{"compound": "YAG (Y3Al5O12)", "space_group": "Ia-3d", "system": "Au on Al's site, on the 24d site with 4 O neighbours at a mean 1.77 Å, with the pure elements as reservoirs", "method": "rev-vdW-DF2 with HSE06 band edges", "remark": "not checked against measurements", "formation energy (EF = Eg/2) [eV]": 9.93, "lowest-formation-energy charge state at midgap [e]": -1}